Compound; Space group; Theory; Result
TlH2PO4; P21/c; r2SCAN shifted to the HSE06 gap; "static refractive index n(0) 1.74; high-frequency relative permittivity 3.01; real refractive index (589 nm) 1.76; birefringence in the long-wavelength limit 0.006; double refraction for 589 nm light 0.007; Abbe number V_d 41"
Ca3Ce2HfN6; C2/m; r2SCAN shifted to the HSE06 gap; "static refractive index n(0) 2.76; high-frequency relative permittivity 7.61; real refractive index (589 nm) 3.24; birefringence in the long-wavelength limit 0.261; double refraction for 589 nm light 0.499; absorption threshold for vertical transitions at α = 1 μm⁻¹ 2.24 eV"
tetragonal Rb₅AuBr₄; I4/mmm, no. 139; r2SCAN+rVV10 shifted to the HSE06 gap; "static refractive index n(0) 1.73; high-frequency relative permittivity 2.98; real refractive index (589 nm) 1.78; birefringence in the long-wavelength limit 0.013; double refraction for 589 nm light 0.026; Abbe number V_d 15"
CsMgZn3P3; Pmm2; r2SCAN shifted to the HSE06 gap; "static refractive index n(0) 2.82; high-frequency relative permittivity 7.94; real refractive index (589 nm) 3.13; birefringence in the long-wavelength limit 0.105; double refraction for 589 nm light 0.172; absorption threshold for vertical transitions at α = 1 μm⁻¹ 2.35 eV"
monoclinic Bi₂MgRuO₆; P2₁/c, no. 14; r2SCAN shifted to the HSE06 gap; "static refractive index n(0) 2.55; high-frequency relative permittivity 6.50; real refractive index (589 nm) 2.94; birefringence in the long-wavelength limit 0.064; double refraction for 589 nm light 0.191; absorption threshold for vertical transitions at α = 1 μm⁻¹ 2.21 eV"
C13H10Br2N2; C2/c; r2SCAN+rVV10 shifted to the HSE06 gap; "static refractive index n(0) 1.81; high-frequency relative permittivity 3.28; real refractive index (589 nm) 1.86; birefringence in the long-wavelength limit 0.321; double refraction for 589 nm light 0.376; Abbe number V_d 23"
monoclinic Ba₃B₂S₆; C2/c, no. 15; r2SCAN+rVV10 shifted to the HSE06 gap; "static refractive index n(0) 2.09; high-frequency relative permittivity 4.37; real refractive index (589 nm) 2.16; birefringence in the long-wavelength limit 0.146; double refraction for 589 nm light 0.171; Abbe number V_d 20"
Sr2BiFeO6; Fm-3m; r2SCAN+U shifted to the HSE06 gap; "static refractive index n(0) 2.27; high-frequency relative permittivity 5.14; real refractive index (589 nm) 2.47; absorption threshold for vertical transitions at α = 1 μm⁻¹ 2.52 eV; calculated offset of the absorption onset above the band gap 1.05 eV; absorption threshold for vertical transitions at α = 10 μm⁻¹ 3.10 eV"
CuS2O6F2; P-1; r2SCAN+rVV10 shifted to the HSE06 gap; "static refractive index n(0) 1.56; high-frequency relative permittivity 2.44; real refractive index (589 nm) 1.57; birefringence in the long-wavelength limit 0.106; double refraction for 589 nm light 0.117; Abbe number V_d 56"
triclinic PdS₂Cl₆; P1̄, no. 2; r2SCAN+rVV10 shifted to the HSE06 gap; "static refractive index n(0) 2.12; high-frequency relative permittivity 4.50; real refractive index (589 nm) 2.24; birefringence in the long-wavelength limit 0.329; double refraction for 589 nm light 0.380; Abbe number V_d 11"
trigonal WMo₂Se₄S₂; P3m1, no. 156; r2SCAN+rVV10 shifted to the HSE06 gap; "static refractive index n(0) 3.47; high-frequency relative permittivity 12.0; real refractive index (589 nm) 4.38; birefringence in the long-wavelength limit 0.763; double refraction for 589 nm light 1.657; absorption threshold for vertical transitions at α = 1 μm⁻¹ 1.91 eV"
orthorhombic Rb₂PtP₂; Cmcm, no. 63; r2SCAN+rVV10 shifted to the HSE06 gap; "static refractive index n(0) 2.72; high-frequency relative permittivity 7.42; real refractive index (589 nm) 3.42; birefringence in the long-wavelength limit 0.604; double refraction for 589 nm light 1.313; absorption threshold for vertical transitions at α = 1 μm⁻¹ 1.76 eV"